{"formula": "AlGa2BN4", "sg": "Pm, monoclinic", "case": "under biaxial strain of -3% in the (001) plane, other dimensions fixed", "xc": "GW (G₀W₀@PBE)", "calculated energy gap [eV]": 3.60}
{"formula": "ordered In0.5Ga0.5P", "sg": "P3m1, trigonal", "xc": "GW (G₀W₀@PBE)", "calculated energy gap [eV]": 1.27, "measured": "In0.5Ga0.5P (phase not stated): band gap 1.83 eV (p-type)"}